First-principles data

Gd1 O4 V1 (I4₁/amd), (110) biaxial strain, ε_∥ = +2%, ε_⊥ = 0 | LAK | m_e* 1.17 m_0
tetragonal NaNbO₃ (P4/mbm), +1% equibiaxial strain in (100) | WC | m_e* 0.41 m_0
Hf1 O6 Pb2 Ti1 (I4mm), -1% equibiaxial strain in (100) | DFT-r2SCAN (remark: doubtful) | m_e* 0.93 m_0
La4 O9 Y2 (C2/m), (001) biaxial strain, ε_∥ = -2.25%, ε_⊥ = 0 | DFT-r2SCAN | m_e* 1.30 m_0